Simulation summary

* wurtzite-structure GaN with 8.33% of its cation sites occupied by B, relaxed lattice parameters and positions (zero stress), one Ga44B4N48 SQS, no configurational averaging: r²SCAN+rVV10 (remark: this method missed its lab check) high-frequency dielectric constant perpendicular to the c axis 5.37, ion-clamped dielectric constant parallel to c 5.55
* wurtzite AlN with Mg on 16.7% of the cation sites and Si on 16.7% of the cation sites, (0001) film at +2% biaxial strain, one quasi-random Al32Mg8Si8N48 cell: r²SCAN (remark: the same calculation in r2SCAN+rVV10 missed its lab check) high-frequency dielectric constant perpendicular to the c axis 4.28, ion-clamped dielectric constant parallel to c 4.42
* wurtzite-structure ZnO with 4.17% of its cation sites occupied by Ca, relaxed lattice parameters and positions (zero stress), one Zn46Ca2O48 SQS, no configurational averaging: r²SCAN+rVV10 (remark: this method missed its lab check) high-frequency dielectric constant perpendicular to the c axis 4.29, ion-clamped dielectric constant parallel to c 4.35
* wurtzite-structure AlN with 25% of its cation sites occupied by Sc, relaxed lattice parameters and positions (zero stress), one Al36Sc12N48 SQS, no configurational averaging: r²SCAN+rVV10 (remark: this method missed its lab check) high-frequency dielectric constant perpendicular to the c axis 4.79, ion-clamped dielectric constant parallel to c 5.01
* wurtzite-structure GaN with 16.7% of its cation sites occupied by Sc, (0001) thin film under +2% biaxial strain, one quasirandom Ga40Sc8N48 supercell: r²SCAN (remark: the same calculation in r2SCAN+rVV10 missed its lab check) high-frequency dielectric constant perpendicular to the c axis 5.71, ion-clamped dielectric constant parallel to c 5.78
* wurtzite AlN with Sc on 50% of the cation sites, with the dopants confined to every second basal plane, stress-free, Al24Sc24N48 cell: HSE06 (remark: the same calculation in r2SCAN+rVV10 missed its lab check) high-frequency dielectric constant perpendicular to the c axis 5.11, ion-clamped dielectric constant parallel to c 5.07
* zinc- and silicon-codoped wurtzite GaN, with 16.7% and 16.7% of cation sites occupied, respectively, (0001) thin film under +2% biaxial strain, one quasirandom Ga32Zn8Si8N48 supercell: LDA (remark: the same calculation in r2SCAN+rVV10 missed its lab check) high-frequency dielectric constant perpendicular to the c axis 5.77, ion-clamped dielectric constant parallel to c 5.83
* calcium- and zirconium-codoped wurtzite AlN, with 12.5% and 12.5% of cation sites occupied, respectively, relaxed lattice parameters and positions (zero stress), one Al36Ca6Zr6N48 SQS, no configurational averaging: PBEsol (remark: the same calculation in r2SCAN+rVV10 missed its lab check) high-frequency dielectric constant perpendicular to the c axis 5.36, ion-clamped dielectric constant parallel to c 5.63
* wurtzite-structure GaN with 41.7% of its cation sites occupied by Sc, (0001) thin film under 0% biaxial strain, one quasirandom Ga28Sc20N48 supercell: LDA (remark: the same calculation in r2SCAN+rVV10 missed its lab check) high-frequency dielectric constant perpendicular to the c axis 6.25, ion-clamped dielectric constant parallel to c 6.49
* wurtzite-structure AlN with 33.3% of its cation sites occupied by La, (0001) thin film under +3% biaxial strain, one quasirandom Al32La16N48 supercell: LDA (remark: the same calculation in r2SCAN+rVV10 missed its lab check) high-frequency dielectric constant perpendicular to the c axis 6.62, ion-clamped dielectric constant parallel to c 6.54
* wurtzite GaN with Zn on 4.17% of the cation sites and Ge on 4.17% of the cation sites, stress-free, one quasi-random Ga44Zn2Ge2N48 cell: PBEsol (remark: the same calculation in r2SCAN+rVV10 missed its lab check) high-frequency dielectric constant perpendicular to the c axis 5.91, ion-clamped dielectric constant parallel to c 6.10
* wurtzite-structure ZnO with 16.7% of its cation sites occupied by Cd, relaxed lattice parameters and positions (zero stress), one Zn40Cd8O48 SQS, no configurational averaging: r²SCAN+rVV10 (remark: this method missed its lab check) high-frequency dielectric constant perpendicular to the c axis 4.81, ion-clamped dielectric constant parallel to c 4.84
* wurtzite AlN with Mg on 16.7% of the cation sites and Ti on 16.7% of the cation sites, (0001) film at -2% biaxial strain, one quasi-random Al32Mg8Ti8N48 cell: r²SCAN+rVV10 (remark: this method missed its lab check) high-frequency dielectric constant perpendicular to the c axis 4.93, ion-clamped dielectric constant parallel to c 5.22
* wurtzite ZnO with Ca on 8.33% of the cation sites, (0001) film at +1% biaxial strain, one quasi-random Zn44Ca4O48 cell: LDA (remark: the same calculation in r2SCAN+rVV10 missed its lab check) high-frequency dielectric constant perpendicular to the c axis 4.74, ion-clamped dielectric constant parallel to c 4.78
* wurtzite AlN with Ca on 4.17% of the cation sites and V on 2.08% of the cation sites, stress-free, one quasi-random Al45Ca2VN48 cell: LDA (remark: the same calculation in r2SCAN+rVV10 missed its lab check) high-frequency dielectric constant perpendicular to the c axis 4.76, ion-clamped dielectric constant parallel to c 5.04
* wurtzite-structure GaN with 29.2% of its cation sites occupied by Sc, relaxed lattice parameters and positions (zero stress), one Ga34Sc14N48 SQS, no configurational averaging: r²SCAN+rVV10 (remark: this method missed its lab check) high-frequency dielectric constant perpendicular to the c axis 5.71, ion-clamped dielectric constant parallel to c 5.86